DFT results

compound  symmetry  case  theory  lowest Γ-point phonon frequency excluding acoustic modes (imaginary reported as negative) [cm-1]
ordered Ge0.875Si0.125  P-4m2, No. 115  +1% strain applied along the [100] axis  Tersoff (force field)  99.57
MoCoFe2  P4/mmm, No. 123  -  MACE-MPA-0 (machine-learned potential)  111.6